Computed values

r2SCAN on HSE06 geometries predicts that F on O's site next to Ti on Hf's site in monoclinic HfO2 in P21/c (charge -1, spin 1, on the O site with 3 Hf at a mean 2.08 Å, about C1 symmetry, nucleus: Hf with 7 O at 2.07 to 2.27 Å, 3.31 Å from the atom with the most spin) (remark: hardly checked against measurements for such a metal; the isotropic part lacks core polarization) has an isotropic ¹⁷⁷Hf hyperfine coupling a of 2.37 MHz and an axial ¹⁷⁷Hf hyperfine coupling b (A∥ = a + 2b) of -0.07 MHz.
DD-r2SCAN gives Mn_Mg in MgO (total spin moment of 4 μB in the +1 charge state and 5 μB in the 0 charge state) (remark: such values missed their lab check) a vertical emission energy if radiative (electron capture at charge +1) of 3.31 eV, a vertical photoionization energy (electron release from charge 0) of 6.95 eV, a vertical emission energy if radiative (hole capture at charge 0) of 1.67 eV and a vertical photoionization energy (hole release from charge +1) of 5.32 eV.
r2SCAN+rVV10 gives the band of the bend of CH bonded to two C and Hf (the 2nd highest in wavenumber of 6 such; 2 modes per cell) at the reacting site after the step O-H* + HfCp2Me2 → O-Hf(C5H5)2Me* + CH4 on hydroxylated (101) face of α-cristobalite SiO2 with 4.9 OH nm⁻² present as single silanols (cell area 1.6 nm²) (remark: such values missed their lab check in r2SCAN+rVV10; the product may have lower forms) a harmonic wavenumber (intensity-weighted mean) of 1279 cm-1 and a harmonic wavenumber with D in place of H of 1003 cm-1.
HSE06-D3(BJ) on r2SCAN+rVV10 geometries predicts that one Xe atom on free-standing monolayer h-BN with a 16-atom hole (four rings, fused as in pyrene) whose 10 rim atoms each carry one H (relaxed defect not equivalent on both faces, the upper face chosen by convention) (remark: r2SCAN+rVV10 missed its lab check on the few such cases measured) has an adsorption energy (in its physisorption well on the upper side, negative if bound) of -0.212 eV.
r2SCAN on HSE06 geometries predicts that the Te_Si–Ge_Si center in Si (charge +1, spin 1/2, about C3v symmetry, nucleus: Te with 3 Si at 2.63 to 2.64 Å and 1 Ge at 2.73 Å, part of the defect, 2.73 Å from the atom with the most spin) (remark: probably depends on the cell's size; sensitive to the k-mesh) has a net spin on the atom (in its Voronoi cell) of 0.009 electrons.
DD-PBE0 on HSE06 geometries predicts that Hf on La's site next to interstitial H in hexagonal La2O3 in P-3m1 (charge -1, spin 1/2, about Cs symmetry, nucleus: La with 7 O at 2.39 to 2.93 Å, with the most spin, mean of 2 alike) (remark: a lower, rearranged state exists; the cell is far too small for this state) has a net spin on the atom (in its Voronoi cell) of 0.117 electrons.
r2SCAN+rVV10 gives a gain peak (mostly the C-C stretch of CH3 bonded to C) in the infrared difference spectrum (after less before, reacting groups only, field normal to the surface, 20 cm-1 line width) of the step Hf(NEtMe)4 → Hf(NEtMe)3* + NEtMe* on bare beta-Si3N4 (0001) (cell area 1.5 nm²) (remark: such values missed their lab check in r2SCAN+rVV10; the product may have lower forms) a harmonic wavenumber of 1005 cm-1.
LAK on r2SCAN geometries gives an O atom (neighbours Zn at 2.07 Å (which has 4 O), In at 2.10 Å (3 O), In at 2.13 Å (5 O), In at 2.27 Å (6 O); 4.04 Å from the defect) at an O vacancy holding one H (charge 0; as H on metal; the missing O was bonded to 3 In; nearest metals In at 2.1 Å, In at 2.2 Å, In at 2.8 Å, In at 2.9 Å and In at 3.5 Å) in amorphous indium-zinc oxide (2:1 In:Zn) (remark: not checked against measurements; a learned potential made the glass; the structure isn't a minimum in HSE06; this form is never the stable one in HSE06) an isotropic ¹⁷O hyperfine coupling of -65.0 MHz, a principal ¹⁷O hyperfine value (smallest in size) of -47.0 MHz, a principal ¹⁷O hyperfine value (middle in size) of -47.0 MHz and a principal ¹⁷O hyperfine value (largest in size) of -99.0 MHz.